α-quartz SiO2 (P3221), interstitial H next to interstitial O, charge 0, spin 1/2, about C1 symmetry, nucleus: O with 1 H at 0.98 Å and 1 Si at 1.95 Å, part of the defect and with the most spin
functional: HSE06
net p spin on the atom (in its PAW sphere): 0.618 electrons